Computed values

Formula	Symmetry	System	Functional	Remark	Result	experiment
cubic nickel monoxide	-	substitutional Zn on the Ni site, 1/16 substitution	DFT-r2SCAN	not the ground state	lattice constant a 4.193 Å; mean distance from the doped site to its 6 nearest neighbours 2.116 Å; change in volume per atom 0.317 %	-
Zr6NO2	Pnnm	-	DFT-r2SCAN	-	lattice constant a 5.187 Å; lattice constant b 5.666 Å; lattice constant c 9.805 Å; density 6.838 g/cm³; mean distance to the nearest neighbour 2.277 Å; shortest distance between two atoms 2.267 Å	-
CdHg2S3	C2	-	r2SCAN+D3(BJ)	-	lattice constant a 6.937 Å; lattice constant b 4.218 Å; lattice constant c 9.636 Å	-
RuCoCuAl	F-43m	substitutional Ag on the Ru site, 1/8 substitution	DFT-PBEsol	-	lattice constant a 5.800 Å; mean distance from the doped site to its 8 nearest neighbours 2.546 Å; change in volume per atom 0.830 %	-
Ca3Ga4Al2	C2/m	-	DFT-r2SCAN	-	lattice constant a 10.97 Å; lattice constant b 4.389 Å; lattice constant c 8.645 Å; density 3.783 g/cm³; mean distance to the nearest neighbour 2.749 Å; β of the conventional cell 107.1 °	-
NbMo2ReTe8	Pmm2	substitutional Bi on the Te site (site 4 of 4), 1/32 substitution	r2SCAN+rVV10	-	lattice constant a 3.575 Å; lattice constant b 14.02 Å; lattice constant c 6.165 Å; mean distance from the doped site to its 3 nearest neighbours 2.848 Å; change in volume per atom -0.607 %	-
Na2TeO3 (sodium tellurate(IV))	P21/c	substitutional Se on the O site (site 3 of 3), 1/24 substitution	DFT-HSE06	-	lattice constant a 5.034 Å; lattice constant b 10.46 Å; lattice constant c 7.026 Å; mean distance from the doped site to its nearest neighbour 2.465 Å; change in volume per atom 5.166 %	-
Hf4NbN4	I4/m	-	DFT-r2SCAN	-	lattice constant a 7.050 Å; lattice constant c 4.551 Å; density 12.67 g/cm³; mean distance to the nearest neighbour 2.213 Å; shortest distance between two atoms 2.208 Å	-
PtRh2S4	I41/amd	substitutional Se on the S site, 1/16 substitution	DFT-r2SCAN	-	lattice constant a 7.049 Å; lattice constant c 9.751 Å; mean distance from the doped site to its 4 nearest neighbours 2.451 Å; change in volume per atom 0.955 %	-
Mo3Pt5	Cmmm	-	DFT-r2SCAN	-	lattice constant a 7.782 Å; lattice constant b 8.127 Å; lattice constant c 3.852 Å; density 17.22 g/cm³; mean distance to the nearest neighbour 2.727 Å; mean distance from Mo to its 12 nearest neighbours 2.775 Å	-
ZnTa2O6	P42/mnm	Ru substituting for Zn, 1 in 4	DFT-HSE06	-	lattice constant a 4.770 Å; lattice constant c 9.106 Å; mean distance from the doped site to its 6 nearest neighbours 2.111 Å; change in volume per atom 0.148 %	-
Ti2InN	P63/mmc	As substituting for In, 25% As	DFT-r2SCAN	-	lattice constant a 3.111 Å; lattice constant c 13.35 Å; mean distance from the doped site to its 12 nearest neighbours 2.844 Å; change in volume per atom -2.145 %	-
orthorhombic copper germanium selenide	-	-	DFT-r2SCAN	-	lattice constant a 3.984 Å; lattice constant b 11.73 Å; lattice constant c 5.540 Å	a = 5.589, c = 5.485 Å (298 K, on the paper's own axes)
ilmenite-type cadmium metastannate	-	substitutional C on the O site, 1/24 substitution	DFT-r2SCAN	-	lattice constant a 5.514 Å; lattice constant c 15.00 Å; mean distance from the doped site to its 3 nearest neighbours 2.222 Å; change in volume per atom 0.859 %	-
Ge2ZrF8	C2/m	-	rev-vdW-DF2	-	lattice constant a 9.597 Å; lattice constant b 7.365 Å; lattice constant c 5.114 Å; density 3.719 g/cm³; mean distance to the nearest neighbour 1.980 Å; β of the conventional cell 106.3 °	-
ZrSn3S8	P-3m1	P substituting for S (site 4 of 4), 1 in 24	r2SCAN+D3(BJ)	-	lattice constant a 3.680 Å; lattice constant c 23.35 Å; mean distance from the doped site to its 3 nearest neighbours 2.566 Å; change in volume per atom -0.215 %	-
rock-salt CaO	Fm-3m	In substituting for Ca, 1 in 27	DFT-r2SCAN	-	lattice constant a 4.801 Å; mean distance from the doped site to its 6 nearest neighbours 2.462 Å; change in volume per atom 0.392 %	-
Hf2Mn3Fe	R-3m	-	DFT-r2SCAN	-	lattice constant a 4.985 Å; lattice constant c 12.02 Å	-
Th7Te12	P-6	-	DFT-r2SCAN	-	lattice constant a 12.57 Å; lattice constant c 4.384 Å	-
ordered W0.8Mo0.2	I4/m	-	DFT-r2SCAN	-	lattice constant a 7.077 Å; lattice constant c 3.167 Å	-
Cd4Zn3S7	Imm2	-	DFT-r2SCAN	-	lattice constant a 3.980 Å; lattice constant b 3.980 Å; lattice constant c 40.18 Å	-
TiWN	I41md	-	DFT-r2SCAN	-	lattice constant a 4.240 Å; lattice constant c 7.941 Å	-
Se (elemental selenium)	C2221	-	rev-vdW-DF2	-	lattice constant a 5.388 Å; lattice constant b 8.920 Å; lattice constant c 4.704 Å; density 4.640 g/cm³; mean distance to the nearest neighbour 2.307 Å; mean distance from Se to its 2 nearest neighbours 2.412 Å	Se (phase not stated): density 4800 kg/m³ (at STP)
ordered Mg0.25Zn0.75S	Cm	substitutional Ga on the Zn site (site 1 of 3), 1/12 substitution	DFT-r2SCAN	-	lattice constant a 14.30 Å; lattice constant b 3.864 Å; lattice constant c 6.723 Å; mean distance from the doped site to its 4 nearest neighbours 2.471 Å; change in volume per atom 1.316 %	-
GaAl5N3P3	P3m1	substitutional Hg on the Ga site, 1/4 substitution	DFT-r2SCAN	-	lattice constant a 3.466 Å; lattice constant c 17.33 Å; mean distance from the doped site to its 4 nearest neighbours 2.431 Å; change in volume per atom 0.352 %	-
Ta4VN5	P-6m2	Bi substituting for V, 1 in 4	DFT-r2SCAN	-	lattice constant a 2.937 Å; lattice constant c 14.36 Å; mean distance from the doped site to its 6 nearest neighbours 2.346 Å; change in volume per atom 3.439 %	-
ferropseudobrookite (ferrous dititanate)	-	substitutional F on the O site (next to 1 Fe and 3 Ti), 1/30 substitution	DFT-r2SCAN	-	lattice constant a 3.769 Å; lattice constant b 9.722 Å; lattice constant c 10.08 Å; mean distance from the doped site to its 4 nearest neighbours 2.241 Å; change in volume per atom 0.657 %	-
TiS	P63/mmc	C substituting for S, 1 in 18	DFT-r2SCAN	-	lattice constant a 3.268 Å; lattice constant c 6.343 Å; mean distance from the doped site to its 6 nearest neighbours 2.257 Å; change in volume per atom -1.092 %	-
TaIr2Cu	I4/mmm	substitutional Pd on the Ir site, 1/16 substitution	DFT-r2SCAN	-	lattice constant a 4.016 Å; lattice constant c 7.173 Å; mean distance from the doped site to its 12 nearest neighbours 2.749 Å; change in volume per atom 0.073 %	-
Sr3BSbO3	P63/mmc	substitutional Ge on the Sb site, 1/6 substitution	DFT-r2SCAN	-	lattice constant a 5.335 Å; lattice constant c 13.67 Å; mean distance from the doped site to its 8 nearest neighbours 3.403 Å; change in volume per atom -0.406 %	-
Sr4Bi2O	P21/m	-	DFT-HSE06	-	lattice constant a 7.073 Å; lattice constant b 7.415 Å; lattice constant c 9.875 Å	-
Ca2Pt4AuSn3	P-4m2	-	DFT-r2SCAN	-	lattice constant a 4.146 Å; lattice constant c 12.35 Å	-